{"compound": "cristobalite-type phosphorus oxynitride", "space_group": "I212121", "method": "r2SCAN", "bulk modulus [GPa]": 58, "observed": "PON (cristobalite-type, I-42d): bulk modulus 80 GPa (298 K, rough Birch-Murnaghan fit to all P-V data, including above the 12-20 GPa transition, synchrotron X-ray diffraction compression)"}
{"compound": "Ti22Ta2O49", "space_group": "Pmm2", "method": "r²SCAN+U", "bulk modulus [GPa]": 200}
{"compound": "sudburyite (palladium antimonide)", "method": "r²SCAN+rVV10", "bulk modulus [GPa]": 121}
{"compound": "AgMgZnAlTe4", "space_group": "I-4", "method": "r2SCAN", "bulk modulus [GPa]": 45}
{"compound": "gadolinium titanium tantalate", "space_group": "P21/c", "method": "r2SCAN", "bulk modulus [GPa]": 164}
{"compound": "SrNb2O6", "space_group": "P-31m", "method": "r2SCAN", "bulk modulus [GPa]": 102}
{"compound": "TiNbGe4", "space_group": "F222", "method": "r²SCAN+rVV10", "bulk modulus [GPa]": 140}
{"compound": "Cs2NiAlMo4O16", "space_group": "P-1", "method": "r²SCAN+U", "bulk modulus [GPa]": 17}